{"compound": "MgYZn2Pb", "space_group": "I-4m2", "method": "PBEsol", "remark": "without LO-TO splitting", "highest-frequency Γ mode without LO–TO splitting [cm-1]": 265}
{"compound": "AgCuHgSnTe4", "space_group": "I-4", "method": "PET-OMAD-S (machine-learned potential)", "arithmetic mean of the Voigt and Reuss shear moduli [GPa]": 13.66, "Hill Young's modulus EH [GPa]": 37.21, "single-crystal elastic constant C11 [GPa]": 56.33, "single-crystal elastic constant C12 [GPa]": 40.02, "single-crystal elastic constant C13 [GPa]": 39.70, "single-crystal elastic constant C33 [GPa]": 53.69}